Simulation summary

Within HSE06 hybrid DFT, a Si self-interstitial in low quartz (SiO2) (charge +3, spin 1/2, about C1 symmetry, nucleus: O with 2 Si at 1.60 to 1.62 Å, 3.28 Å from the atom with the most spin) (remark: this charge is never the stable one) is found to have an isotropic ¹⁷O hyperfine coupling a of -6.64 MHz, an axial ¹⁷O hyperfine coupling b (A∥ = a + 2b) of -2.08 MHz, a quadrupole coupling eQVzz/h of ¹⁷O of -5.22 MHz, a field-gradient asymmetry η of 0.11, a net spin on the atom (in its Voronoi cell) of 0.018 electrons and a net s spin on the atom (in its PAW sphere) of 0.001 electrons. One impact of a neutral 4 eV Xe atom on pristine Pt(111) (target at 0 K, bombarded at 45° to the normal, line of incidence 1.30 and 0.93 Å from two Pt atoms in the top surface plane, when the incident particle experiences the largest force) was studied in RPBE on r²SCAN geometries (remark: not checked against measurements; one trajectory, not a mean), where its potential energy (relative to the slab at rest and the projectile far away) equals 2.51 eV. Within r²SCAN on r²SCAN+rVV10 geometries, an N atom (in C11H24N3Zr, which has no bond to the surface; bonded to H, 2 C and Zr) of reacted ZrCp(NMe2)3 (turned into C11H24N3Zr (with H from the slab, with no bond to the surface)) on H-covered Ru(0001) (θ = 1 ML, fcc sites) (surface coverage 0.99 nm⁻²) (remark: other products may be lower) is found to have a Bader charge of N (ground state) of -1.23 e. *AlH(CH3)Cl → *Al(CH3)Cl + *H on the Al/Ir-terminated IrAl(110) facet was studied in optB88-vdW//rev-vdW-DF2 (remark: the same calculation in rev-vdW-DF2 missed its lab check; a bond is so stretched that an adsorbate may be little more than its pieces; no saddle was found on the path), where its energy of the proposed path's top above the adsorbed reactant equals 0.23 eV. adsorbed TaCl5 on clean CoSi2(111) with a Si–Co–Si triple layer as the outermost layer (adsorbed as the whole molecule, 0.91 per square nanometre) was studied in r²SCAN+rVV10 (remark: at best metastable, as a reacted form is lower in r2SCAN+rVV10), where its net Bader charge on the adsorbate equals -0.77 e and its work function change on adsorption equals 0.25 eV. an O vacancy with two H inside, in non-crystalline InGaZnO4 (mean across sites) was studied in r2SCAN meta-GGA (remark: a learned potential made the glass; not checked against measurements), where its lowest single-hop barrier (charge 0, from two H on metals to one H on metal and a hydroxyl) equals 1.27 eV and its lowest single-hop barrier (charge 0, H moves among the metals) equals 0.76 eV. the ligand-exchange pathway from SnCl4 + Al(C2H5)3 to Sn(C2H5)Cl3 + Al(C2H5)2Cl in the gas phase was studied in PW6B95-D3(BJ)//ωB97X-D3(BJ) (remark: not checked against measurements), where its reaction enthalpy at 298 K equals -118.5 kJ/mol. Within ωB97M-V//ωB97X-D3(BJ), the gas-phase DEA pathway of CF3CH2OCF2CHF2 with CHF2CF2O⁻ as the ionic fragment and CF3CH2 as the neutral fragment (parent molecule: 1,1,2,2-tetrafluoroethyl 2,2,2-trifluoroethyl ether) (remark: not checked against measurements) is found to have a thermochemical threshold energy at 0 K of -0.33 eV. the reaction Ir(MeCp)(cod)* + O* → Ir(cod)* + cyclo[C(CH3)(O)CHCHCHCH]* on Ir(111) (cod: 1,5-cyclooctadiene) was studied in r²SCAN+rVV10//rev-vdW-DF2 (remark: this method puts whole depositions too far uphill), where its reaction energy (each species adsorbed separately) equals -2.66 eV. Within DFT (PBEsol), wurtzite AlN alloyed with Ca and Sn at 8.33% and 8.33% of the cation sites, respectively (σ = 0, single SQS configuration, Al40Ca4Sn4N48) is found to have a static permittivity perpendicular to c (at fixed strain) of 9.16 and a static permittivity along c (at fixed strain) of 11.09. Within scalar-relativistic MP2, the Cr–Hf pair (neutral atoms, isolated) (state: lowest found, energy reference: free atoms) (remark: not checked against measurements; lacks spin-orbit coupling, which matters here) is found to have an interaction energy (1 Å apart) of 113.0 eV, an interaction energy (1.1 Å apart) of 64.16 eV and an interaction energy (2 Å apart) of 0.369 eV. Within HSE06 hybrid DFT, diffusion of interstitial N in O1 Zn1 (path: the lowest for long-range travel, charge +1) (remark: a rival form or path lies close; the supercell may bias an open shell's anisotropy; not checked against measurements) is found to have a slope of the migration barrier with tensile biaxial strain in the (001) plane of 56 meV/%, a slope of the migration barrier with tensile strain under uniaxial stress along [100] (minimum over orientations) of 1 meV/% and a slope of the migration barrier with tensile strain under uniaxial stress along [100] (maximum over orientations) of 45 meV/%. antipolar Pbca-HfO2 with 3.12% of the host cations replaced by beryllium and 1.56% of the oxygen sites left vacant to compensate (σ = 0, single SQS configuration, Hf31BeO63) was studied in DFT (PBEsol) (remark: not checked against measurements), where its shortest edge of the pseudocubic cell equals 5.006 Å, its middle edge of the pseudocubic cell equals 5.033 Å and its longest edge of the pseudocubic cell equals 5.213 Å. Within DFT (PBEsol), adsorbed atomic F on the (111) surface of Cu in Fm-3m (unreconstructed, with the A step (close-packed, with a square microfacet), on the vicinal (557) surface with terraces 12.4 Å wide, one F per 7.6 Å of step, with F at the step, in an fcc hollow, bonded to 1 Cu of the step's edge and 2 Cu of the terrace) (remark: not checked against measurements; on a coarse k-mesh; may be a saddle) is found to have an energy above its best site at the step of 0.34 eV. monoclinic (P21/c) ZrO2 with Co on 3.12% of the cation sites and compensating vacancies on 1.56% of the O sites (stress-free, one quasi-random Zr31CoO63 cell) was studied in DFT (PBEsol) (remark: not checked against measurements), where its calculated band gap (counting any defect levels) equals 0.91 eV. Within r²SCAN+rVV10, NMe3 adsorbed on bare RuAl(110) (adsorbed as the whole molecule, 1.00 per square nanometre) is found to have a deformation energy of the surface of 0.13 eV, a deformation energy of the adsorbate of 0.08 eV, an interaction energy of the deformed adsorbate and surface of -1.47 eV and a nonlocal dispersion term of the adsorption energy of -0.40 eV. Within RPBE//rev-vdW-DF2, the CH3N(CH)NH2/W(110) adsorption system (remark: the same calculation in rev-vdW-DF2 missed its lab check) is found to have a formation energy (against CH4(g), NH3(g) and H2(g)) of 3.06 eV. An O atom (bonded to C, and to 2 Mo of the surface; O-C 1.29 Å, O-surface Mo 2.20 to 2.21 Å) of intact adsorbed Mo(CO)6 on Mo(110) surface with a 1/2 ML (2×1) oxygen overlayer in threefold sites (surface coverage 0.89 nm⁻²) was studied in r²SCAN+rVV10 (remark: at best metastable, as a reacted form is lower), where its height above the adsorbate-free surface's top heavy atom equals 0.7 Å. Bis(2,4-dimethylpentadienyl)ruthenium adsorbed on amorphous TiO2 with 4.1 OH per nm² (1.46 nm² cell) was studied in transition-state theory on optB88-vdW//r²SCAN+rVV10 (remark: not checked against measurements; one patch of a glass that a learned potential made), where its Arrhenius activation energy of molecular desorption (250 °C) equals 1.35 eV, its log10 of the rate constant of molecular desorption in s⁻¹ (150 °C) equals 1.6, its log10 of the rate constant of molecular desorption in s⁻¹ (250 °C) equals 4.7, its log10 of the rate constant of molecular desorption in s⁻¹ (350 °C) equals 6.8 and its log10 of the rate constant of molecular desorption in s⁻¹ (450 °C) equals 8.3. A Zn atom (bonded to 4 O at 1.88 to 2.07 Å) in amorphous oxide of Ga and Zn in the atomic ratio 1:1 (quenched structure 2, no defects) was studied in r²SCAN with semicore states (remark: such values missed their lab check; a learned potential made the glass), where its quadrupole coupling C_Q of ⁶⁷Zn equals -23.5 MHz. Within LDA on r²SCAN+rVV10 geometries, an unsupported 3-cation-layer ZrO2 (-111) slab cleaved from the monoclinic P21/c phase (4 H2O adsorbed on each surface per 44 Å² cell) (remark: the same calculation in r2SCAN+rVV10 missed its lab check) is found to have a surface energy (mean of both faces, relative to the crystal and free H2O at 0 K) of -0.80 J/m2 and an energy change from the bare film (per H2O taken up, negative if favorable) of -1.449 eV. Within r²SCAN on r²SCAN+rVV10 geometries, the reaction Hf-O + H2O → Hf-OH + H-O of one molecule with one Hf-O bond in a-HfSiO4 (attack at the Hf of one HfO6 unit, on a typical 2.24 Å bond whose leaving O is linked to 1 Si and 2 Hf at 104° and 127° to it) (remark: barely checked against measurements; a learned potential made the glass; other bonds change too; probably about 0.2 eV too low, to judge by coupled cluster on molecules; the search is unsure in glasses with a metal; the attacked bond doesn't fully break) is found to have a transition-state energy (relative to the free gas and the empty glass) of 0.49 eV. Within HSE06 hybrid DFT, an O vacancy in polar orthorhombic HfO2 in Pca21 (on O bonded to 4 Hf at 2.18 Å on average, magnetization 1 μB per cell at charge +1 and 0 μB per cell at charge 0, not the lowest-energy form at charge +1) (remark: such barriers missed their lab check, and real ones can be far lower) is found to have a classical capture barrier from the configuration-coordinate curves (electron capture at charge +1) of 0.43 eV, a Marcus capture barrier (electron capture at charge +1) of 0.35 eV, a classical capture barrier from the configuration-coordinate curves (hole capture at charge 0) of 2.11 eV and a Marcus capture barrier (hole capture at charge 0) of 1.93 eV. Within BEEF-vdW on rescaled rev-vdW-DF2 geometries, Cl in place of one Ta atom 3.7 Å below the N-terminated ε-TaN(10-11) surface (Cl relaxes off the site) (remark: the same calculation in rev-vdW-DF2 missed its lab check on pure metals; metastable, as a structure with a displaced host atom lies over 1 eV lower) is found to have a substitution energy (Cl taken from gaseous HCl minus ½ H2, Ta returned to solid Ta) of 7.24 eV.